According to HSE06, Al1 Ba1 Cu2 (space group R-3m, no. 166) has a lowest optical phonon at the zone centre (negative if imaginary) of 53.97 cm⁻¹.